{"formula": "K2NiO2", "sg": "#139", "xc": "r2SCAN+U", "shear modulus G [GPa]": 16, "elastic modulus (E) [GPa]": 42}
{"formula": "Sr2SnO4", "sg": "#55", "xc": "HSE06", "ΔHf [eV per atom]": -2.40}
{"formula": "Ba3Sc2Te2O12", "sg": "P-4m2", "case": "(111) surface", "xc": "r2SCAN", "surface energy γ [J m⁻²]": 1.22}
{"formula": "Fe13Ir3", "sg": "#123", "xc": "r2SCAN", "ΔHf [eV per atom]": -0.13}
{"formula": "Dy10TiSi9O34", "sg": "#8", "xc": "derived from HSE06, and from the study of self-trapping (r2SCAN, with the carrier's self-interaction removed), with any spin-orbit correction", "remark": "4f levels left out", "calculated separation of the self-trapped hole level from the CBM (any SOC correction included in the gap) [eV]": 1.87}
{"formula": "Mg26AlSbSe26", "sg": "F-43m", "case": "(110) surface", "xc": "r2SCAN", "IP [eV]": 5.05}
{"formula": "La2O3", "sg": "#12", "xc": "r2SCAN", "ΔHf [eV per atom]": -3.58, "lab value": "La2O3 (P-3m1): formation enthalpy = -428.5 kcal/mol (298 K)"}
{"formula": "Hf3SnO7 (010)", "sg": "#29", "xc": "r2SCAN", "IP [eV]": 5.97}
{"formula": "Ni2CuZn (112)", "sg": "#123", "case": "slab: large", "xc": "RPBE", "C adsorption energy (RPBE) [eV]": 1.74, "O adsorption energy (RPBE) [eV]": 0.06, "difference in energy of adsorption (C minus O) at the GGA-RPBE level [eV]": 1.68}
{"formula": "Cu(NO3)2", "sg": "#31", "xc": "a search for other structures (r2SCAN+U+rVV10, from learned potentials' guesses)", "energy of the lowest-lying other polymorph found by crystal structure prediction with respect to the given structure [meV per atom]": -2}
{"formula": "K4Cu3NiS5 (101)", "sg": "#6", "xc": "r2SCAN", "surface energy γ [J m⁻²]": 0.24}
{"formula": "Ca2LaPI4", "sg": "#156", "xc": "r2SCAN", "shear modulus G [GPa]": 8, "elastic modulus (E) [GPa]": 20}
{"formula": "TiV19O20", "sg": "#2", "xc": "r2SCAN+U", "theoretical density [g/cc]": 5.46, "decomposition energy (negative if stable) [meV per atom]": 39}
{"formula": "alpha-GaAsO4 (10-11)", "xc": "r2SCAN", "surface energy γ [J m⁻²]": 0.95}
{"formula": "Co4Sc3Cr2V3O16 (11-1)", "sg": "#4", "xc": "r2SCAN", "remark": "may be polar", "surface energy γ [J m⁻²]": 1.60}
{"formula": "Li7CuHf4O12", "sg": "#3", "xc": "HSE06", "calculated Eg^SOC [eV]": 3.88}
{"formula": "RaHfN2", "sg": "#64", "xc": "HSE06", "calculated energy gap [eV]": 1.74}
{"formula": "Rb3SrIO6", "sg": "#167", "xc": "r2SCAN", "volume per atom [Å3/atom]": 19.1}
{"formula": "Zr2CoRu", "sg": "#225", "xc": "r2SCAN", "ΔHf [eV per atom]": -0.49}
{"formula": "Mg3MoO6", "sg": "R3", "xc": "r2SCAN, at 0 K, by one route", "spontaneous polarization [μC/cm2]": 82.0}
{"formula": "LuHfTaN4", "sg": "Pnma", "xc": "r2SCAN", "theoretical density [g/cc]": 11.95, "decomposition energy (negative if stable) [meV per atom]": 9, "cohesive energy [eV per atom]": 7.12}
{"formula": "Ho14Si4As13", "sg": "#164", "case": "compare: mixture", "xc": "RPBE", "remark": "4f levels left out", "Eg (RPBE) [eV]": 0.00}
{"formula": "NaSr2LuHfO6", "sg": "#9", "xc": "r2SCAN", "ΔHf [eV per atom]": -3.18}
{"formula": "NaMg4Ta4WRu2", "sg": "#123", "xc": "PBEsol", "bulk modulus [GPa]": 73}
{"formula": "HfPt5Ge", "sg": "P4/mmm", "xc": "r2SCAN", "bulk modulus [GPa]": 225}
{"formula": "Ge40Sb7", "sg": "P31m", "xc": "r2SCAN+rVV10", "bulk modulus [GPa]": 60}
{"formula": "Na6LiAl3Ge2O12 (131)", "sg": "#10", "xc": "r2SCAN", "surface energy γ [J m⁻²]": 0.69}
{"formula": "Cr8PaTiSn7As7O48", "sg": "C2", "xc": "r2SCAN+U", "calculated energy gap [eV]": 2.24}
{"formula": "Cs6Rb8Si4Te3F24 (0001)", "sg": "#166", "xc": "r2SCAN", "remark": "about 0.6 eV more on a face of like energy", "depth of the valence band maximum below the vacuum level in semilocal DFT [eV]": 2.82, "electron affinity (semilocal DFT) [eV]": 0.29}
{"formula": "Mg2FeTi3N6 (30-1)", "sg": "#12", "case": "slab: large", "xc": "RPBE", "H adsorption energy (RPBE) [eV]": -0.48, "*OH adsorption energy ΔE from RPBE [eV]": 0.07, "ΔE(*H) − ΔE(*OH) (GGA-RPBE) [eV]": -0.54}
{"formula": "D0a NbPt3", "xc": "HSE06", "calculated energy gap [eV]": 0.00}
{"formula": "DyAuS2", "sg": "#166", "xc": "HSE06", "ΔHf [eV per atom]": -1.48}